{"compound": "Sb4SSe3I4", "space_group": "Pm", "method": "PBE0", "calculated E_g^dir [eV]": 2.603}
{"compound": "YGaN₂", "space_group": "P3m1, trigonal", "method": "HSE06@PBE", "calculated E_g^dir [eV]": 2.248}
{"compound": "tetragonal PbTiO₃", "method": "GW (G0W0 from PBE)", "calculated E_g^dir [eV]": 4.441}
{"compound": "wurtzite AlSb", "system": "under +1.5% shear between [112̄0] and [0001]", "method": "HSE06@PBE", "calculated E_g^dir [eV]": 1.581, "experimental value": "unstrained AlSb (F-43m): smallest direct gap 2.15 eV"}
{"compound": "ZrSiO4", "space_group": "P-421m", "method": "r²SCANh", "calculated E_g^dir [eV]": 4.134}
{"compound": "ordered Hg₀.₂₅Zn₀.₇₅S", "space_group": "P3m1, trigonal", "method": "PBE0@PBE", "calculated E_g^dir [eV]": 2.663}
{"compound": "spinel MgGa2O4", "space_group": "Fd-3m", "system": "+1.5% biaxial strain in the (001) plane", "method": "PBE0@PBE", "calculated E_g^dir [eV]": 5.877}
{"compound": "La4HfTi3O14", "space_group": "R-3m", "method": "PBEsol", "calculated E_g^dir [eV]": 2.939}